Calculated properties

At the HSE12s level, Mn2GeSe4 in I-42m (-0.8% uniaxial strain along [001]) shows an average electron effective mass of 0.58 m_e. According to DFT-PBEsol, CaMgTi4O10 in Amm2 (+0.5% uniaxial strain along [001]) (remark: doubtful) has an average electron effective mass of 1.25 m_e. At the rev-vdW-DF2 level, W2Mo2SeTe7 in P3m1, trigonal (uniaxial [1-100] strain of +2%, laterally clamped) shows an average electron effective mass of 0.77 m_e. At the DFT-r2SCAN level, La3CuSnSe7 in P63, hexagonal shows an average electron effective mass of 0.69 m_e. According to DFT-r2SCAN, Y3LuSc2O9 in P3m1, trigonal has an average electron effective mass of 1.59 m_e. At the DFT-PBEsol level, Cd2Be3S5 in I-4m2, tetragonal shows an average electron effective mass of 0.25 m_e. According to rVV10, C6F4I2 in P21/c, monoclinic (-2% isotropic strain within the (001) plane) has an average electron effective mass of 0.63 m_e. At the DFT-PBEsol level, KBa2BiO5 in Immm (-1.5% biaxial strain in the (010) plane) shows an average electron effective mass of 0.73 m_e. According to v2-sregTM, Pb3CdSeTe3 in Cm, monoclinic has an average electron effective mass of 0.21 m_e. According to DFT-HSE06, Cs3KAg2As2 in Pm, monoclinic has an average electron effective mass of 0.32 m_e. According to rVV10, C12H10Cl2CdN2O4 in P-1 has an average electron effective mass of 5.73 m_e. At the rVV10 level, GaBNP in Cmm2, orthorhombic shows an average electron effective mass of 0.41 m_e. According to TASK, KScHfTiO6 in F-43m, cubic has an average electron effective mass of 0.88 m_e. At the DFT-HSE06 level, Mg2SeS in P-4m2, tetragonal (under uniaxial strain of -2% in the [100] direction) shows an average electron effective mass of 0.25 m_e. According to DFT-PBEsol, Ca5TaSb3O15 in P3m1 has an average electron effective mass of 0.41 m_e. According to HSE06+D3, Hf2Sn3S6Se4 in P3m1 (at 3 GPa) has an average electron effective mass of 0.49 m_e.